HSE gives H4 Pa2 Te3 [No. 12] a calculated smallest valence-to-conduction band separation at the same k-point of 1.22 eV, a calculated band-gap energy (incl. SOC) of 0.83 eV and a calculated smallest direct gap including spin–orbit coupling (SOC) of 0.97 eV. r²SCAN+rVV10 shifted to the HSE06 gap gives C4H9NO2 [C2/c] a long-wavelength limit of the optical refractive index n_∞ of 1.56, an electronic contribution to the dielectric constant of 2.43, an optical constant n at 589 nm of 1.57, a long-wavelength birefringence of 0.046, an optical birefringence at 589 nm of 0.049 and an Abbe number of 68. r²SCAN predicts that Ba1 Mg1 Rh1 Zn2 [No. 123] has a cell volume per atom of 24.0 Å3/atom. r²SCAN predicts that cuprous aluminum tetrachloride (CuAlCl₄) [No. 112] has a magnitude of e²qQ/h at the Al site of 0.442 MHz, a highest Al NQR frequency of 0.131 MHz, a V_zz(Cl) of 11.5 ×10²¹ V/m², a Cl-site field-gradient asymmetry parameter of 0.78, a magnitude of e²qQ/h at the Cl site of 22.7 MHz and a highest Cl NQR frequency of 12.4 MHz. r²SCAN gives Rh5 Ru4 [No. 139] a V_zz(Ru) of -0.23 ×10²¹ V/m², a Ru-site field-gradient asymmetry parameter of 0.11, a magnitude of e²qQ/h at the Ru site of 2.55 MHz and a highest Ru NQR frequency of 0.762 MHz. r²SCAN gives Pb8Cd(BO3)6 [R-3] a mean atoms-in-molecules (AIM) charge on Pb of 1.40 e, a mean atoms-in-molecules (AIM) charge on Cd of 1.40 e, a mean atoms-in-molecules (AIM) charge on B of 2.40 e and a mean atoms-in-molecules (AIM) charge on O of -1.50 e. r²SCAN predicts that HfTiIn2 [P4/mmm] has a bulk modulus of 99 GPa. r²SCAN gives Al1 In2 Sc3 [No. 123] a rigidity modulus of 45.8 GPa, an elastic modulus of 114 GPa, a Poisson's ratio of 0.25, a mass per unit volume of 5.09 g cm⁻³, a bulk modulus of 74.8 GPa and a universal anisotropic index of 0.89. r²SCAN predicts that Ba1 In6 Pt1 [No. 123] has a DOS at E_F of 0.31 per eV per atom. r²SCAN gives HfZr2Si2 [P4/mbm] an electron occupation of the 5d subshell per hafnium atom of 3.0, a DOS-weighted average of E − E_F over occupied Hf 5d states of -1.55 eV, an electron occupation of the 4d subshell per zirconium atom of 3.2, a DOS-weighted average of E − E_F over occupied Zr 4d states of -1.93 eV, an electron occupation of the 3p subshell per silicon atom of 3.0 and a DOS-weighted average of E − E_F over occupied Si 3p states of -3.02 eV. r²SCAN+SOC predicts that RhSeBr [C2/m] has a valence-band spin-splitting energy of 0.00 meV, a spin-splitting parameter α of the valence band of 0.00 eV Å, a spin splitting Δ_CB of 0.00 meV and a spin-splitting coefficient α for conduction electrons of 0.00 eV Å. r²SCAN+U gives Co2 Li1 O10 P3 [No. 11] a formation energy of -2.27 eV/atom. r²SCAN gives Al3 Ir2 Ni1 Ti3 [No. 189] an average Bader volume per Ti atom of 9.8 Å3, an average Bader volume per Ni atom of 24.2 Å3, an average Bader volume per Ir atom of 27.5 Å3 and an average Bader volume per Al atom of 7.9 Å3. r²SCAN gives Sn1 V7 [No. 139] a V 3d projected DOS at the Fermi level (states/eV per V atom) of 0.99, a Sn 5s projected DOS at the Fermi level (states/eV per Sn atom) of 0.020 and a Sn 5p projected DOS at the Fermi level (states/eV per Sn atom) of 0.081. r²SCAN gives I1 O6 Rb4 [No. 167] a cell volume per atom of 20.3 Å3/atom. r²SCAN+rVV10 predicts that Br5 Cs1 Zn2 [No. 11] has an average Bader volume per Cs atom of 38.8 Å3, an average Bader volume per Zn atom of 13.8 Å3 and an average Bader volume per Br atom of 37.7 Å3.